We ran DFT (r2SCAN) on a neutral Tl-on-Cr antisite defect in BaTl$_{2}$Cr$_{2}$O$_{8}$ (barium thallium chromium oxide) (R$\bar{3}$m) (26 atoms/cell) (remark: doubtful) and found that its net magnetic moment of the simulation cell (spin only) is 1 Bohr magnetons and its highest spin magnetic moment among all atomic sites is 0.290 Bohr magnetons. When a Pd substitutional on Ge in orthorhombic CuGeO$_{3}$ (25% Pd doping) is calculated with DFT (r2SCAN) (remark: not the ground state; doubtful: the moment doesn't fit the electron count, so bands are partly filled on this k-mesh), the net magnetic moment of the simulation cell (spin only) is 1.395 Bohr magnetons and the highest spin magnetic moment among all atomic sites is 0.637 Bohr magnetons. We ran DFT-LDA on a Ga substitutional on Hg in ordered Mg$_{0.25}$Cd$_{0.5}$Hg$_{0.25}$Te (I$\bar{4}$2m) (1/4 substitution) (remark: doubtful) and found that its net magnetic moment of the simulation cell (spin only) is 0.488 Bohr magnetons and its highest spin magnetic moment among all atomic sites is 0.082 Bohr magnetons. When a neutral Mn-on-Sb antisite defect in MnSb$_{2}$O$_{6}$ (P$\bar{3}$1m) (27 atoms/cell) is calculated with DFT (r2SCAN), the net magnetic moment of the simulation cell (spin only) is 17 Bohr magnetons and the highest spin magnetic moment among all atomic sites is 4.270 Bohr magnetons. We ran r2SCAN+D3(BJ)-ATM on a Ge substitutional on Ga (site 1 of 2) in ordered Ga$_{0.25}$Al$_{0.75}$As (Cm) (1/4 substitution) (remark: doubtful: the moment doesn't fit the electron count, so bands are partly filled on this k-mesh) and found that its net magnetic moment of the simulation cell (spin only) is 0.776 Bohr magnetons and its highest spin magnetic moment among all atomic sites is 0.116 Bohr magnetons. When a Sn substitutional on Bi in YBiO$_{3}$ (yttrium bismuth oxide) (C2/c) (1/8 substitution) is calculated with DFT (PBEsol), the net magnetic moment of the simulation cell (spin only) is 1 Bohr magnetons and the highest spin magnetic moment among all atomic sites is 0.142 Bohr magnetons. We ran DFT (PBEsol) on a Fe substitutional on Sn in Cu$_{2}$ZnSnS$_{4}$ (copper zinc tin sulfide) (I$\bar{4}$2m) (1/4 substitution) and found that its net magnetic moment of the simulation cell (spin only) is 3.928 Bohr magnetons and its highest spin magnetic moment among all atomic sites is 3.097 Bohr magnetons. We ran DFT (r2SCAN) on the neutral In vacancy (next to 3 N and 1 P) in In$_{2}$Al$_{2}$NP$_{3}$ (P3m1) (32 atoms/cell) (remark: doubtful: the moment doesn't fit the electron count, so bands are partly filled on this k-mesh) and found that its net magnetic moment of the simulation cell (spin only) is 1.537 Bohr magnetons and its highest spin magnetic moment among all atomic sites is 0.586 Bohr magnetons. We ran DFT (PBEsol) on a Ba substitutional on K in FrKCl$_{2}$ (francium potassium chloride) (R$\bar{3}$m) (1/7 substitution) (remark: doubtful: the moment doesn't fit the electron count, so bands are partly filled on this k-mesh) and found that its net magnetic moment of the simulation cell (spin only) is 0.750 Bohr magnetons and its highest spin magnetic moment among all atomic sites is 0.077 Bohr magnetons. When a neutral Ga vacancy (site 2 of 2) in GaAl2P3 (P3m1) (48-atom cell) is calculated with DFT (r2SCAN) (remark: doubtful: the moment doesn't fit the electron count, so bands are partly filled on this k-mesh), the net magnetic moment of the simulation cell (spin only) is 1.222 Bohr magnetons and the highest spin magnetic moment among all atomic sites is 0.371 Bohr magnetons. When a S substitutional on N in Ba$_{3}$FeN$_{3}$ (barium iron nitride) (P6$_{3}$/m) (1/12 substitution) is calculated with hybrid DFT (HSE06), the net magnetic moment of the simulation cell (spin only) is 0.988 Bohr magnetons. When a Zn substitutional on B (4-fold site) in alpha-KB$_{3}$H$_{8}$ (8.33% Zn doping) is calculated with PBEsol+D3(BJ), the net magnetic moment of the simulation cell (spin only) is 1 Bohr magnetons and the highest spin magnetic moment among all atomic sites is 0.142 Bohr magnetons. When an Al substitutional on B in MnB$_{2}$TiO$_{6}$ (R$\bar{3}$) (12.5% Al doping) is calculated with DFT (r2SCAN), the net magnetic moment of the simulation cell (spin only) is 20 Bohr magnetons and the highest spin magnetic moment among all atomic sites is 4.368 Bohr magnetons. We ran rVV10 on neutral interstitial Co in CoTeBr (C2/m) (36 atoms/cell) and found that its net magnetic moment of the simulation cell (spin only) is 1 Bohr magnetons and its highest spin magnetic moment among all atomic sites is 1.256 Bohr magnetons. We ran AM05 on neutral interstitial P in B$_{4}$PAsSb$_{2}$ (Pmm2) (64 atoms/cell) (remark: doubtful) and found that its net magnetic moment of the simulation cell (spin only) is 0.376 Bohr magnetons and its highest spin magnetic moment among all atomic sites is 0.038 Bohr magnetons. When a Mg substitutional on In (next to 4 Sb) in ordered In$_{0.5}$Al$_{0.5}$P$_{0.5}$Sb$_{0.5}$ (R3m) (1/8 substitution) is calculated with hybrid DFT (HSE06) (remark: doubtful), the net magnetic moment of the simulation cell (spin only) is 0.000 Bohr magnetons and the highest spin magnetic moment among all atomic sites is 0.000 Bohr magnetons. We ran HLE17 on the neutral Se vacancy (site 2 of 7) in HfSn$_{3}$SSe$_{7}$ (P3m1) (36 atoms/cell) (remark: doubtful: the moment doesn't fit the electron count, so bands are partly filled on this k-mesh) and found that its net magnetic moment of the simulation cell (spin only) is 1.626 Bohr magnetons and its highest spin magnetic moment among all atomic sites is 0.464 Bohr magnetons. When a neutral Li interstitial in monazite-type CaSeO4 (P21/c) (24-atom cell) is calculated with DFT (PBEsol), the net magnetic moment of the simulation cell (spin only) is 1 Bohr magnetons and the highest spin magnetic moment among all atomic sites is 0.297 Bohr magnetons. We ran DFT (r2SCAN) on a neutral O interstitial in 2H-VSe$_{2}$ (24 atoms/cell) (remark: doubtful: the moment doesn't fit the electron count, so bands are partly filled on this k-mesh) and found that its net magnetic moment of the simulation cell (spin only) is 9.831 Bohr magnetons and its highest spin magnetic moment among all atomic sites is 1.250 Bohr magnetons. When a Fe substitutional on Ni in La$_{2}$NiPtO$_{6}$ (lanthanum nickel platinum oxide) (C2/m) (1/4 substitution) is calculated with SOGGA (remark: not the ground state), the net magnetic moment of the simulation cell (spin only) is 10 Bohr magnetons and the highest spin magnetic moment among all atomic sites is 3.589 Bohr magnetons. We ran mBEEF on a Pt substitutional on Au (next to 2 Br) in Au$_{4}$FBr$_{3}$ (Cmm2) (1/16 substitution) (remark: doubtful) and found that its net magnetic moment of the simulation cell (spin only) is 0.334 Bohr magnetons and its highest spin magnetic moment among all atomic sites is 0.120 Bohr magnetons. When a Ge substitutional on Al (site 4 of 5) in GaAl$_{5}$P$_{5}$As (P3m1) (1/20 substitution) is calculated with DFT (r2SCAN) (remark: doubtful: the moment doesn't fit the electron count, so bands are partly filled on this k-mesh), the net magnetic moment of the simulation cell (spin only) is 0.775 Bohr magnetons and the highest spin magnetic moment among all atomic sites is 0.100 Bohr magnetons. We ran EV93 on an Al substitutional on Mo in powellite (CaMoO$_{4}$) (12.5% Al doping) and found that its net magnetic moment of the simulation cell (spin only) is 2.973 Bohr magnetons and its highest spin magnetic moment among all atomic sites is 0.543 Bohr magnetons. When a Cu substitutional on Cd (site 1 of 3) in ordered CdS$_{0.6}$Se$_{0.4}$ (C2) (1/15 substitution) is calculated with DFT (PBEsol) (remark: doubtful: the moment doesn't fit the electron count, so bands are partly filled on this k-mesh), the net magnetic moment of the simulation cell (spin only) is 0.762 Bohr magnetons and the highest spin magnetic moment among all atomic sites is 0.219 Bohr magnetons.